Computed values

DFT-PBEsol predicts that a single B adatom on Ti(0001) (remark: not checked against measurements; the adatom is metastable, as it's lower once it enters or rearranges the surface; the program warned about an electronic state) has an adsorption energy relative to the free atom (negative = bound) of -5.977 eV.
hybrid DFT (HSE06) gives the (Co_i + Ga_Si) complex in diamond cubic Si (charge 0, spin 1, about C3v symmetry, nucleus: Si with 4 Si at 2.35 to 2.36 Å, 4.52 Å from the atom with the most spin, mean of 3 alike) a site spin magnetisation (Voronoi-cell integration) of 0.005 electrons, a s contribution to the site's PAW-sphere spin magnetisation of 0.001 electrons and a local p-channel spin population (PAW-sphere projection) of 0.002 electrons.
r²SCAN with a full core hole predicts that an O atom (neighbours Ga at 1.85 Å (which has 4 O), Ga at 1.86 Å (4 O), In at 2.14 Å (5 O)) in underdense amorphous InGaZnO4 of density 5.24 g/cm³ (defect-free, melt-quenched sample 7, broadened by 1 eV, energy scale aligned to the experimental peak of ZnO) (remark: such values missed their lab check; a learned potential made the glass) has an O K-edge absorption threshold (taken at a cross-section of 0.25 Mb) of 532.28 eV, an absorption-weighted mean photon energy ⟨E⟩ at the O K edge from 528 to 548 eV of 538.62 eV, an energy of the 1st of 3 peaks in the oxygen K-edge X-ray absorption spectrum of 536.5 eV, an O K-edge XAS peak position (peak 2 of 3) of 541.0 eV and an O K-edge absorption peak energy (3rd of 3 peaks) of 546.3 eV.
r²SCAN+rVV10 predicts that SiHCl3 adsorbed on H-terminated 4H-SiC(0001), with one H on each top Si atom (adsorbed without dissociation, 1.02/nm²) has a shortest nonbonded Cl···H distance between adsorbate Cl and surface H of 3.15 Å, a largest adsorption-induced change in Si-Cl bond length of 0.001 Å and a largest adsorption-induced change in Si-H bond length of 0.001 Å.
HSE06-D3(BJ)//r²SCAN+rVV10 predicts that the reaction OH* + HCOOH → O2CH* + H2O (surface group's replacement) on hydroxylated bixbyite In2O3(111) with 3.4 bridging OH/nm² (1.78 nm² supercell) (remark: not checked against measurements; a more strongly bound state lies off this path) has a reactant adsorption energy (negative if bound) of -0.90 eV.
RPBE on r²SCAN geometries gives the point defect Sn_N in TaN (P-6m2) (chemical potentials bounded by the elemental phases or spontaneous vacancy formation, competing compounds not considered) (remark: not checked against measurements; may not be converged with the cell's size) a solution energy of Sn under Ta-rich conditions, relative to bulk Sn of 9.37 eV and a solution energy of Sn under N-rich conditions, relative to bulk Sn of 11.26 eV.
DD-PBE0 on HSE06 geometries gives F on O's site next to a vacancy of O in HfSiO4 (I41/amd) (charge -2, spin 1/2, about Cs symmetry, nucleus: Si with 2 O at 1.75 Å and 1 Hf at 2.51 Å, 2.51 Å from the atom with the most spin) (remark: the isotropic part lacks core polarization) a ²⁹Si isotropic hyperfine coupling constant of 78.6 MHz and a silicon-29 dipolar hyperfine coupling constant (A∥ − A_iso)/2 of -17.4 MHz.
r²SCAN+rVV10 gives the band of the torsion of CH3 bonded to C (mixed with the skeletal bend at N bonded to two C and Hf; skeletal bend at Hf bonded to three N and O; one mode per cell) at the reacting site after the step O-H* + Hf(NEtMe)4 → O-Hf(NEtMe)3* + HNEtMe on OH/H-terminated Ge(100)-(2×1) (one of each per dimer, all OH on the same side of the dimer row) (1.3 nm² surface cell) (remark: not checked against measurements; the product may have lower forms) an IR intensity per cell with the field normal to the surface of 3.7 km/mol.
DD-r²SCAN gives a vanadium-for-Ge substitution in rutile GeO2 (total spin moment of 0 μB in the +1 charge state and 1 μB in the 0 charge state) (remark: such values missed their lab check) a photoluminescence linewidth at 0 K for recombination of a conduction-band electron with the defect in charge state +1 of 0.63 eV.
hybrid DFT (HSE06) predicts that the (Sr_Hf + N_O) complex in monoclinic HfO2 (most stable geometry for each charge state) (remark: not checked against measurements) has a lowest eigenvalue of the elastic dipole tensor in charge state +3, with the Fermi level at the VBM (positive for lattice expansion) of 11.8 eV, a second-largest principal value of the elastic dipole tensor Pij at q = +3 with the Fermi level at the valence band edge (positive sign for expansion) of 22.7 eV and a highest principal component of the elastic dipole tensor, P_max (charge state +3, Fermi level at the valence band maximum, positive for expansion of the host) of 26.8 eV.
DFT (LDA) gives Hf0.5Zr0.5O2:(La,H) in the polar Pca2₁ phase, 3.12% cation-site La and 1.56% anion-site H (zero external stress, one Zr16Hf15LaO63H SQS supercell, one domain, index 1 for the long axis and 3 for the polar axis, pointing along P relative to fluorite) (remark: not checked against measurements) an elastic tensor component C44 of 90 GPa, an elastic tensor component C55 of 93 GPa and an elastic tensor component C66 of 130 GPa.
ωB97X-D3(BJ) gives the formation of RuO(CO)3 and N2 from Ru(CO)3 and N2O by gas-phase O-atom transfer a q_Hirshfeld(Ru) in the first reactant of 0.20 e, a r(N-O) for the reacting bond of reactant 2 of 1.18 Å, a MBO(N–O) for the reacting bond in the second reactant of 1.74 and a q_Hirshfeld(N) at the reaction site in reactant 2 of 0.22 e.
BEEF-vdW on rev-vdW-DF2 geometries gives an ordered monolayer of the phosphonic acid C11H26NO3P (R-PO(OH)2 → RPO3H* + ½ H2, R = 11-aminoundecyl) on clean Mo(110) single-crystal surface (4.77 molecules/nm², 1 per cell) (remark: not checked against measurements) an energy change per molecule on reaction of the gas with the uncoated surface (negative if energy is released) of -3.09 eV and a work function of the bare surface of 4.79 eV.
DFT (r2SCAN) predicts that InP (F-43m) with F on 3.12% of the P sites (6.1×10²⁰ cm⁻³) (periodic array of neutral dopants, at the undoped r2SCAN+rVV10 lattice, lowest competing form, site symmetry m) (remark: not checked against measurements) has an energy relative to the favoured configuration with site symmetry mm2 of 0.00 eV, an interatomic distance from F averaged over its first nearest neighbors (1NN) of 2.646 Å, a shortest bond length around F of 2.202 Å, a longest bond length around F of 3.126 Å and a displacement of the F atom from its ideal lattice site of 1.20 Å.
binary-encounter-Bethe (BEB) theory on G0W0 levels//ωB97X-D3(BJ) predicts that gaseous InMe(NEt2) (name: (diethylamido)(methyl)indium) (remark: not checked against measurements) has an electron energy at the ionization cross section maximum of 72 eV.
HSE06 on r²SCAN geometries predicts that an O atom (bonded to 1 In, 2 Ga and 1 Zn at 1.89 to 2.26 Å) in amorphous InGaZnO_x (In/Ga/Zn molar ratio 1/4/1) (quenched sample no. 4, free of defects) (remark: such values missed their lab check; a learned potential made the glass) has a C_Q (e²qQ/h) of ¹⁷O of 2.82 MHz.
DFT (r2SCAN) predicts that a Zn atom (bonded to 4 O at 1.93 to 2.03 Å) (the higher in coupling of 2 such) in amorphous InGaZnO_x (In/Ga/Zn molar ratio 2/1/2) (quenched sample no. 6, free of defects) (remark: such values missed their lab check; a learned potential made the glass) has a ⁶⁷Zn quadrupole coupling C_Q (eQV_zz/h) of 18.5 MHz and a quadrupolar asymmetry of 0.52.
DFT (r2SCAN) gives the point defect H_i in cuprite Cu2O (charge +1, Cs symmetry, local vibrational mode: the highest of 6 found about its light atoms, mainly a stretch of O-H) (remark: the structure may be metastable in r2SCAN) a harmonic wavenumber of 3429 1/cm, a harmonic LVM frequency ω after D-for-H substitution at the defect of 2498 1/cm and a harmonic LVM frequency with one ¹⁶O located 0.98 Å from the defect H replaced by ¹⁸O of 3418 1/cm.
r²SCAN on HSE06 geometries gives the (O_i + Zr_Ga) complex in β-Ga2O3 (C2/m) (charge 0, spin 1/2, on the Ga site with 6 O at a mean 2.00 Å, about C1 symmetry, nucleus: Ga with 4 O at 1.83 to 1.89 Å, 2.38 Å from the atom with the most spin) (remark: this charge is never the stable one) a ⁶⁹Ga quadrupole coupling constant of 26.8 MHz and a site spin magnetisation (Voronoi-cell integration) of -0.006 electrons.
r²SCAN+rVV10//rev-vdW-DF2 predicts that the reaction Pt(CH3)2(cod)(g) + 10 N2H4(g) → Pt(s) + 10 HCN(g) + 9 H2(g) + 10 NH3(g) (cod: 1,5-cyclooctadiene) (remark: this method missed its lab check, putting depositions too far uphill) has an electronic energy of reaction of 4.33 eV, a ΔrG at 200 °C, pi = 1 bar for every gas of -11.14 eV, a ΔrG at 300 °C, pi = 1 bar for every gas of -13.74 eV and a ΔrG at 400 °C, pi = 1 bar for every gas of -16.36 eV.
r²SCAN on r²SCAN+rVV10 geometries gives a surface Ti atom (bonded to 5 O, and to I of the adsorbate; 1.6 Å below the adsorbate-free surface's top heavy atom; one of 3 alike) beside intact adsorbed HfI4 on hydroxylated anatase TiO2(001) surface (4.7 terminal OH/nm²) (θ = 0.78 nm⁻²) (remark: the real surface's full reconstruction is left out) a ground-state q_Bader(Ti) of 2.29 e and a range of initial-state Ti 2p3/2 core-level shifts among like atoms (max − min) of 0.38 eV.
RPBE at r²SCAN's lattice gives the point defect P_Ga in zinc-blende GaP (charge 0, C3v symmetry, local vibrational mode: the highest of 3, 2-fold degenerate) a harmonic vibrational frequency (64-site supercell, single k-point) of 453 1/cm.
HSE06 on r²SCAN+rVV10 geometries gives polar orthorhombic (Pca21) HfO2 with Ca on 6.25% of the cation sites and Nb on 12.5% of the cation sites (stress-free, one quasi-random Hf26Nb4Ca2O64 cell, uniform polarization reversal with the polar and spacer layers swapping roles) (remark: another path to the same state is lower) a theoretical energy gap (at the transition state) of 4.78 eV.
transition-state theory on r²SCAN+rVV10 gives a single Co adatom on two layers of pseudomorphic Pt on Ru(0001) (remark: not checked against measurements; the adatom is metastable, as it's lower once it enters or rearranges the surface; the added element's arrangement is assumed) a jump rate per path along the easiest diffusion direction at 25 °C of 4.8e+09 s⁻¹, a jump rate per path along the easiest diffusion direction at 100 °C of 1.7e+10 s⁻¹ and a jump rate per path along the easiest diffusion direction at 250 °C of 6.9e+10 s⁻¹.
HSE06 ΔSCF on r²SCAN geometries predicts that the (La_Al + La_Al) complex in α-Al2O3 (R-3c) (charge 0, atom: Al with 6 O at 1.83 to 2.12 Å, 4.7 Å from the defect) (remark: such values missed their lab check, which had only other elements) has a change in aluminum 2p binding energy from its perfect-crystal value of 0.28 eV.
RPBE predicts that diffusion of the pair of substitutional Si and a vacancy on Rh sites in bulk CsCl-type RhAl (remark: not checked against measurements) has an activation energy for migration of 3.09 eV.
r²SCAN+rVV10 on r²SCAN geometries predicts that an excess Ag atom in non-crystalline LaAlO3 (average of the lowest-energy sites of the cells) (remark: not checked against measurements; a learned potential made the glass) has a (+1/−1) thermodynamic transition level above the valence band edge of 3.03 eV.
RPBE ΔSCF on r²SCAN+rVV10 geometries gives a surface Pd atom (bonded to 9 Pd, and to O of the adsorbate; 0.1 Å above the adsorbate-free surface's top heavy atom; one of 3 alike) beside adsorbed atomic O on uncovered (111) face of palladium (θ = 0.95 nm⁻²) a Pd 3d5/2 binding energy (referenced to the Fermi level, calibrated to one measured line) of 335.49 eV and a Pd 3d5/2 relative binding energy (substrate line set to zero) of 0.40 eV.
DFT-PBEsol gives zinc blende Zn0.67Mg0.33O with uncompensated vacancies on 4.17% of the O sites (stress-free, one quasi-random Zn32Mg16O46 cell) (remark: not checked against measurements) an a of 4.525 Å.
PBE0-D3(BJ)/SMD//B3LYP-D4 gives the reaction in water of the NH2O⁻ anion with the silicon nitride model compound Si(NH2)3-N(SiH3)2 to break the Si–N bond (3 additional explicit water molecules, 1 M etchant, associative mechanism) (remark: this method missed its lab check; ωB97M-V's Si-N barriers are far below those from measured etch rates) an overall free-energy barrier ΔG‡ (25 °C, largest climb from the reactants or any earlier minimum) of 61.1 kJ/mol and a log10 of the pseudo-first-order Eyring rate constant per bond in s⁻¹ at 25 °C and 1 mol/L etchant of 2.1.
transition-state theory on r²SCAN+rVV10 gives one NO molecule in p-OSG (SiCOH) with 2 CH3 per 3 Si (cell composition Si27C18O45H54) (at the migration bottleneck of one glass model, centred 2.87 Å from the nearest atom before gas insertion, tightest contact 2.82 Å from guest O to host H) (remark: not checked against measurements; the glass is a bond-switching model; the search can miss sites where the gas takes an electron or reacts; a lower path may be missing; the top is approximate, as no saddle converged; uncertain by an order of magnitude or more; a real film may be far more permeable) a log10 permeability coefficient (mol m⁻¹ s⁻¹ Pa⁻¹) for that cell at 25 °C, dilute gas of -10.8, a log10 permeability coefficient (mol m⁻¹ s⁻¹ Pa⁻¹) for that cell at 200 °C, dilute gas of -11.4 and a log10 permeability coefficient (mol m⁻¹ s⁻¹ Pa⁻¹) for that cell at 400 °C, dilute gas of -11.6.
PBE0-D3(BJ)//ωB97X-D3(BJ) predicts that gaseous FeCpMe(CO)2 (name: dicarbonyl(cyclopentadienyl)(methyl)iron) (remark: not checked against measurements) has a vertical IE of 7.52 eV, an adiabatic ionization energy (AIE) of 7.28 eV and a VDE of the anion of 0.93 eV.